First-principles data

Formula & System & Functional & Remark & Harmonic wavenumber [cm-1] \\
\hline
low-cristobalite SiO2(101) (single-silanol coverage: 4.9 nm⁻²) & band of the bend of OH bonded to Si (mixed with the motion of the slab's own bonds; the 2nd highest in wavenumber of 3 such; one mode per cell) at the reacting site before the step Hf-O-H* + ZrCl4 → Hf-O-ZrCl3* + HCl (earlier: HfCl4 binds at O-H and loses Cl as HCl, then H2O replaces the grafted group's Cl with OH, releasing HCl (three times)), simulation cell of 1.6 nm² & rev-vdW-DF2 & such values missed their lab check in r2SCAN+rVV10 & 977 \\
clean Si(001)-2×1 & band of the skeletal bend at C bonded to four Si (mixed with the motion of the slab's own bonds; one mode per cell) at the reacting site after the step Si2H6(g) → Si2H5* + H* (at the two atoms of one dimer (bare Si and bare C)), 2.4 nm² cell & r2SCAN+rVV10 & the product may have lower forms & 595 \\
baddeleyite-type HfO2 & P_Hf defect, charge +1, C1 symmetry, local vibrational mode: the highest of 4 & r²SCAN & its lab check passed, but had no case like this & 1028 \\